wurtzite GaN in P6_3mc, hexagonal, pair made of manganese substituting for gallium and phosphorus substituting for nitrogen, charge 0, spin 2, about C3v symmetry, nucleus: N with 3 Ga at 1.92 to 1.94 Å and 1 Mn at 1.99 Å, 1.99 Å from the atom with the most spin, mean of 3 alike by PBEsol on HSE06 geometries -> isotropic ¹⁴N hfcc 0.69 MHz, ¹⁴N anisotropic hyperfine constant b (A∥ = a + 2b) -0.30 MHz, ¹⁴N nuclear quadrupole coupling constant -1.05 MHz, atomic spin population (Voronoi partitioning) 0.089 electrons
thermal ALD of Ru on Ru(10-15) from Ru(EtCp)(dmpd), then HCOOH, doses: 10 Pa for 2 s then 100 Pa for 10 s, with 5 s purges, dmpd: 2,4-dimethylpentadienyl by a mean-field microkinetic model on RPBE//rev-vdW-DF2 (worse than guessing on published processes) (remark: this model missed its lab check; every site acts as a step edge in the model; the precursor already loosens a ligand as it lands; the model has no sink for the precursor's carbon, so any that stays limits growth; near this end, deposition starts late, within 200 more cycles) -> low-temperature edge of the ALD window for temperatures scanned from 50 to 400 °C 375 °C
C dangling bond (backed by three Si, a C adatom over a second-layer C) with added OH near the interface of SiO2 on the polar faces of 4H-SiC, 0.4 Å into a-SiO2 from interface 1, SiO2/4H-SiC(0001) (Si face) by TASK (remark: one site in one model; a lower structure may be missing; the defect moves or rebonds away from this site; its depth differs with its charge; the same calculation in HSE06 missed its lab check) -> ε(+2/0) − E_VBM, 4H-SiC 0.34 eV
hydroxylated wurtzite ZnO(0001), with 5.6 bridging OH per nm², ordered monolayer of the aminosilane C8H21NSi (O-H* + R-SiMe2(NMe2) → O-SiMe2R* + HNMe2, R = butyl) by rev-vdW-DF2 (remark: this kind of calculation missed its lab check; the polar slab has an unscreened field) -> coverage Γ with the lowest energy per adsorbed molecule (2.22 or 2.77) 2.77 molecules/nm²
4H-SiC, molybdenum substituting for silicon, 4H polytype, charge +1, spin 1/2, on the quasi-cubic site of Si, about Cs symmetry, nucleus: C with 3 Si at 1.89 to 1.91 Å and 1 Mo at 2.01 Å, 2.01 Å from the atom with the most spin by HSE -> smallest-magnitude principal value of the ¹³C hyperfine tensor -11.5 MHz, ¹³C hyperfine tensor eigenvalue with the second-largest absolute value -15.8 MHz, ¹³C hyperfine tensor eigenvalue with the largest absolute value -18.8 MHz, core spin-polarisation contribution to the ¹³C Fermi contact term 1.05 MHz
amorphous In-Zn-O with In:Zn = 2:1, O atom (bonded to 3 In and 1 Zn; 3.21 Å from the defect) at interstitial H (charge -1; as H on metal; nearest metals In at 1.7 Å, Zn at 1.8 Å, In at 2.1 Å, In at 3.3 Å and In at 3.4 Å) by LAK on r2SCAN geometries (remark: such values missed their lab check; a learned potential made the glass; usually not the lowest form at this charge; the sign means little, as η is near 1) -> oxygen-17 quadrupolar coupling C_Q -2.15 MHz
OH-terminated α-cristobalite SiO2(101) with 4.9 OH nm⁻² as single silanols, reaction Ge-O-H* + LaCp3 → Ge-O-La(C5H5)2* + CpH (next cycle's ligand exchange; following O-H* + GeCl4 → O-GeCl3* + HCl and then O-GeCl3* + H2O → O-GeCl2(OH)* + HCl and then O-GeCl2(OH)* + H2O → O-GeCl(OH)2* + HCl and then O-GeCl(OH)2* + H2O → O-Ge(OH)3* + HCl; the grafted Ge is bonded to one O of the surface), lateral cell size 1.63 nm² by r2SCAN+rVV10 (remark: this method missed its lab check on barriers) -> Ea (from the adsorbed state) 0.62 eV, ΔE‡ relative to separated reactants -0.85 eV, E(TS) − E(adsorbed products) 0.37 eV, largest energy rise from any state to any later state along the reaction coordinate, including product desorption 1.01 eV
amorphous Al2O3 between TaN(001) electrodes with 4.8 more O per nm², added F atom (bonded to 1 Al at 1.91 Å and 1 Ta at 2.21 Å with an angle of 173°; 2.1 Å into the amorphous Al2O3 from the electrode's outer plane) at F on O's site (2.1 Å into the amorphous Al2O3 from the electrode's outer plane) in a stack by r2SCAN ΔSCF (remark: atoms' shifts narrowly missed their lab check; one small model of the interface; the stack has a lower, rebuilt form; the oxide's binding energies are probably too high) -> F 1s core-electron binding energy (CEBE) from the Fermi level, with one-line calibration to experiment 686.34 eV